DFT results

trigonal cobalt vanadium tungsten nitride CoVWN$_4$ (space group P3m1, trigonal) by r2SCAN => density 8.13 g/cm³, energy above competing phases 74 meV/atom, cohesive energy 5.73 eV/atom, states at Fermi level 0.11 per eV per atom
orthorhombic IrSF (space group Pmn2$_1$, orthorhombic) by r²SCAN+rVV10 => density 9.20 g/cm³, energy above competing phases 98 meV/atom, cohesive energy 4.76 eV/atom